## Ni2SrTeO6 (R3)
r2SCAN+U results
specific heat capacity at constant volume cV (T = 298 K): 0.449 J/g·K